{"formula": "RbTlHg2Br6", "sg": "C2/c", "xc": "r2SCAN+rVV10", "average volume per atom [Å³/atom]": 35.1}